Computed values

Crystal  Symmetry  Theory  Heat of formation [eV per atom]
ordered Ca3Si0.5Ge0.5O  No. 44  SevenNet-0 (machine-learned potential)  -1.55
Ba2AgN  No. 160  PBEsol  -0.35
Sr2MgLi  No. 99  PBEsol  -0.01
MoNiCu  I4mm  r2SCAN  0.10